Simulation summary

Task: estimate the DFT-r2SCAN result for La4CuGaAs2F2 (P63/mmc).
Answer: density 6.13 g/cm³, cohesive energy 5.06 eV/atom and states at Fermi level 0.358 per eV per atom

Q: What does DFT-r2SCAN give for ordered InGa0.5Al0.5O3 (Pna21)?
A: The density is 6.00 g/cm³ and the cohesive energy is 5.04 eV/atom.